{"formula": "monoclinic ordered Hf0.5Zr0.5Br4", "sg": "P2", "xc": "DFT-LDA", "remark": "doubtful: it includes the strain energy of another functional's geometry", "E_f [eV per atom]": -1.7}
{"formula": "trigonal ordered Cd0.5Hg0.5Se0.5Te0.5(11-20) surface", "sg": "P3m1", "case": "4.4-Å-thick slab", "xc": "GGA-PBEsol", "computed band gap [eV]": 2.2}
{"formula": "rhombohedral ordered Hg0.8Zn0.2S", "sg": "R3m", "xc": "MACE-MPA-0 (machine-learned potential)", "minimum optical phonon frequency ω_min at the Γ point (imaginary modes negative) [cm⁻¹]": 20.66}
{"formula": "monoclinic WSSe", "sg": "Pm", "xc": "r2SCAN+D3(BJ)", "unit-cell parameter a [Å]": 5.595, "length of lattice vector b [Å]": 3.233, "cell parameter along the c axis [Å]": 12.78, "cell angle beta (conventional cell) [deg]": 90.01}
{"formula": "rhombohedral CdPbS2(10-10) surface", "sg": "R-3m", "case": "5.8-Å-thick slab", "xc": "PBE0@PBE", "computed band gap [eV]": 2.5}
{"formula": "tetragonal AuZr2(100) surface", "sg": "I4/mmm", "case": "9.9-Å-thick slab", "xc": "GGA-PBE", "surface energy per unit area [J/m²]": 1.7}
{"formula": "orthorhombic ordered GaSb0.5As0.5", "sg": "Pmm2", "case": "Bi_As defect (site 2 of 2), site fraction 1/6", "xc": "RPBE", "remark": "doubtful: it includes the strain energy of another functional's geometry", "substitutional energy [eV]": 0.7}
{"formula": "orthorhombic ScHO2", "sg": "Cmc2_1", "xc": "vdW-DF-cx", "remark": "doubtful", "me* [m_e]": 1.71}
{"formula": "SnPtSSe3", "sg": "Pm", "case": "neutral Pt-on-Se antisite (site 3 of 6), 24-atom cell, from the pure elements", "xc": "rev-vdW-DF2", "energy of formation [eV]": 0.8}
{"formula": "monoclinic AlSc2YN4", "sg": "P2", "case": "Al_Y[0] defect (site 2 of 2), supercell size: 32 atoms", "xc": "r²SCAN", "computed largest energy gap near the Fermi level [eV]": 1.409, "computed energy gap between occupied and unoccupied states [eV]": 1.409}
{"formula": "monoclinic ordered In0.5Ga0.5Se", "sg": "Cm", "case": "2D form, 1L", "xc": "PBE+D3", "remark": "doubtful", "valence band maximum below the vacuum level [eV]": 5.9}
{"formula": "monoclinic GeSi3C3Sn", "sg": "Pm", "xc": "r²SCAN", "atomic volume [Å³ per atom]": 14}
{"formula": "Ga2AlN3", "sg": "Cm", "case": "neutral Cu interstitial, 36-atom cell, from the pure elements", "xc": "MACE-MPA-0 (machine-learned potential)", "energy of formation [eV]": 4.4}
{"formula": "tetragonal LaLi5Si4", "sg": "P4/m", "xc": "MACE-MPA-0 (machine-learned potential)", "Γ-point frequency of the computational cell's topmost phonon branch [cm⁻¹]": 420.0}
{"formula": "Bi3Sb2AsSe3Te6", "case": "2D form", "xc": "GGA-PBEsol", "remark": "doubtful", "valence band maximum below the vacuum level [eV]": 5.5}
{"formula": "O1-cobalt dioxide", "case": "2D form, 3L", "xc": "r2SCAN+D3(BJ)", "average nearest-neighbor distance [Å]": 1.857, "z_max − z_min of the atomic positions [Å]": 10.51, "average spacing between adjacent layers [Å]": 4.319}
{"formula": "orthorhombic Mo2WTa2(010) surface", "sg": "Fmmm", "case": "9.1-Å-thick slab", "xc": "DFT-LDA", "density of states within about 0.2 eV of the Fermi energy [states/eV per atom]": 0.797}
{"formula": "4H-SnS2", "sg": "P63mc", "case": "sheet, 1 layer", "xc": "PBE+D3", "valence band maximum below the vacuum level [eV]": 7.1, "measured": "SnS2 (P-3m1): ionisation energy 6.44 eV (single crystal, 300 K, slight surface contamination, possible band bending, XPS)"}
{"formula": "Cu3AgO2", "case": "(0001)-oriented film, thickness t ≈ 12 Å (ordered-cell indices)", "xc": "GGA-PBE", "E_vac − E_CBM [eV]": 4.5}
{"formula": "tetragonal NbSiAs", "sg": "P4/nmm", "xc": "PET-MAD-S 1.6 (machine-learned potential)", "E_f [eV per atom]": -0.6}
{"formula": "monoclinic Si3GeSn2(010) surface", "sg": "Cm", "case": "hydrogen-terminated film, 4.1 Å thick", "xc": "GGA-PBE", "excess energy per unit surface area vs. the bulk and free H2 molecules [J/m²]": 0.206}
{"formula": "monoclinic Cu5Ni2(100) surface", "sg": "C2/m", "case": "8.2-Å-thick slab", "xc": "GGA-PBEsol", "average nearest-neighbor distance [Å]": 2.436, "extent of the slab's atomic coordinates along the surface normal [Å]": 7.473, "minimum interatomic distance [Å]": 2.385}
{"formula": "pyrite-type zinc diselenide(110) surface", "case": "4.5-Å-thick slab", "xc": "HSE", "computed band gap [eV]": 2.0}
{"formula": "tetragonal germanium dioxide(100) surface", "case": "6.7-Å-thick slab", "xc": "RPBE", "E_vac − E_CBM [eV]": 6.3}